Calculations on a pair made of a C atom occupying a Si lattice site and an interstitial Cu atom in α-quartz O₂Si (charge 0, C1 symmetry, local vibrational mode: the highest of 3, mainly a stretch of O-C) with r2SCAN (remark: its lab check passed, but had no case like this) yield a wave number within the harmonic approximation of 1411 cm^-1, a vibrational frequency in the harmonic approximation with the defect's C labelled as ¹³C rather than ¹²C of 1386 cm^-1 and a harmonic vibrational frequency with ¹⁸O substituted for ¹⁶O at an O site 1.28 Å from the defect C atom of 1377 cm^-1.